formula, space group, case, functional, remark, result
Ni₃AuC (nickel gold carbide), Pm3̄m, -, DFT-r2SCAN, -, D(E) averaged from about 0.4 eV below to about 0.4 eV above EF 0.797 states/eV per atom; degree of spin polarisation around EF -13.45 %; maximum local spin moment 0.258 μ_B
Ba₃ScHf₂O₉ (barium scandium hafnium oxide), P3̄m1, -, r2SCAN+D3(BJ)-ATM+SOC, -, D(E) averaged from about 0.4 eV below to about 0.4 eV above EF 0.618 states/eV per atom
AuAg₈ intermetallic, I4/mmm, "(110)-oriented surface, 12.2 Å thick", r2SCAN+SOC, -, D(E) averaged from about 0.2 eV below to about 0.2 eV above EF 0.288 states/eV per atom
ScPtGe, Pnma, -, r2SCAN+SOC, -, D(E) averaged from about 0.4 eV below to about 0.4 eV above EF 0.369 states/eV per atom
Cd5S2Se3, Imm2, "(100) surface, 8.5 Å film", DFT-HSE06, -, calculated band-gap energy 2.40 eV
Au₆AgSn₈ intermetallic, R3̄, "(101̄1)-oriented surface, 13.1 Å thick", rev-vdW-DF2, doubtful: it includes the strain energy of another functional's geometry, surface energy 0.52 J/m²
LiPdH (lithium palladium hydride), P4/mmm, "(110)-oriented surface, 9.7 Å thick", r2SCAN+SOC, doubtful, vacuum work function 3.08 eV
CsTl₃Cd₂Ti₂O₈, P4̄, -, MACE-MPA-0 (machine-learned potential), doubtful: the cell and its end members may not have kept one structure, mixing energy relative to Cs₂CdTiO₄ and Tl₂CdTiO₄ in the I4̄ structure 9.936 meV atom⁻¹
CaPdAl₆ intermetallic, P4/mmm, "In dopant on a Pd site (In_Pd), sublattice concentration 1/4", DFT-HSE06, doubtful: it includes the strain energy of another functional's geometry, substitutional energy 3.23 eV
orthorhombic CaGe₂O₅, -, "Ga dopant on a Ge site (Ga_Ge) (5-fold site), sublattice concentration 1/8", DFT-HSE06, -, net spin magnetic moment per cell 1 μ_B; maximum local spin moment 0.460 μ_B
Y₂ZnSb₄ (yttrium zinc antimonide), P4̄m2, "neutral Sb monovacancy (V_Sb) (site 2 of 3), 28 atoms/cell", r2SCAN+SOC, -, D(E) averaged from about 0.4 eV below to about 0.4 eV above EF 0.306 states/eV per atom
Ga₃Al₃N₅P, Cm, "neutral Al monovacancy (V_Al) (next to 4 N), 36 atoms/cell", DFT-r2SCAN, -, calculated max. energy gap near EF 0.773 eV; calculated energy separation between the highest filled and lowest empty states 0.000 eV
LaAlSi₂ (lanthanum aluminum silicide), P3̄m1, "(112̄0)-oriented surface, 6.2 Å thick", DFT-HSE06, -, calculated band-gap energy 0.00 eV
CoCu₇ intermetallic, P2₁/m, "(010)-oriented surface, 6.2 Å thick", DFT-HSE06, -, D(E) averaged from about 0.2 eV below to about 0.2 eV above EF 0.259 states/eV per atom; degree of spin polarisation around EF -7.64 %
Ti₅Ru₃ intermetallic, P4/mmm, "(110)-oriented surface, 8.6 Å thick", DFT-HSE06, -, vacuum work function 4.40 eV
(110) Sr₂CaBN₃ surface, P4/mmm, 10.4 Å thick, DFT-r2SCAN, -, EA 1.37 eV